LDA run on Co9S8 in Fm-3m, cubic, +0.75% (110) biaxial strain finished: computed band gap = 0.00 eV; vs expt.: unstrained Co9S8 (Fm-3m): band gap 0 eV (metallic, no gap)
PBEsol run on Al4AsSb3 in Amm2, orthorhombic finished: lowest optical phonon at the zone centre (negative if imaginary) = 46.32 cm⁻¹
PBE run on SrAl2Ga2 in P-3m1, trigonal finished: bulk modulus = 42 GPa
SCAN run on MoS2, sheet finished: electron affinity = 4.40 eV